compound, space group, theory, calculated band-gap energy [eV]
rock-salt TaC, Fm-3m, HSE03+SOC, 0.00